[DFT-HSE06] Rb2AgInBr6 (Fm-3m): calculated least direct gap = 1.26 eV
[an independent-particle absorption spectrum (r²SCAN+rVV10, shifted to G0W0's gap)] Cs2MgI2Cl2 (I4/mmm, no. 139): birefringence at 230 nm = 0.067, refractive index at 230 nm = 1.90, calculated height of the onset of absorption above the band gap = 0.23 eV
[DFT-HSE06] BaGa2Te4 (I-4, no. 82): calculated band gap = 2.30 eV
[DFT-r2SCAN] Ga4GeSiS2 (I-4): volume = 21.8 Å³ per atom
[DFT-r2SCAN] AcPd (Cmcm, no. 63): volume = 28.3 Å³ per atom
[r²SCAN+rVV10] TlInSn2S4 (C2/m) (remark: without LO-TO splitting): highest zone-center phonon = 286 cm⁻¹
[DFT-HSE06] ZnSnN2 (Pmc21, no. 26): magnetic moment = 0.00 μB per atom
[DFT-r2SCAN] Zr5Pd3H (P63/mcm, no. 193): calculated band gap = 0.00 eV
[DFT-r2SCAN] CsW3O9 (P6/mmm, no. 191): formation energy = -2.40 eV per atom
[DFT-r2SCAN] ThCd2 (P6/mmm, no. 191): magnetic moment = 0.00 μB per atom
[DFT-r2SCAN] Th2C2N (C2/m, no. 12): volume = 16.3 Å³ per atom
[DFT-r2SCAN] Cs2LiPS4 (Imm2): calculated band gap = 3.15 eV
[r²SCAN+rVV10] Cs2Sn2O3 (P21, no. 4): density = 5.21 g/cm³, energy above competing phases = 33 meV/atom, cohesive energy = 4.03 eV/atom; vs experiment: Cs2Sn2O3 (orthorhombic, Pnma): density = 4.84 g/cm³
[DFT-r2SCAN] Li2AgSn2 (I41/amd): share of sunlight that a flat surface absorbs = 28 %, plasmonic quality −ε1/ε2 at 633 nm = 0.70, reflectance at 633 nm = 71 %, transmittance of daylight through a film 10 nm thick = 24 %, contrast of the reflectance between polarisations at 633 nm = 13 points, ratio of the second-greatest to the greatest of the three principal plasma energies = 1
[DFT-r2SCAN] Ba2Th3Pd5P5 (P3m1): calculated band gap = 0.00 eV
[r²SCAN, of the electrons alone, at long wavelengths] Ba4PtSe3 (Pm-3m, no. 221): birefringence = 0.000, refractive index = 2.400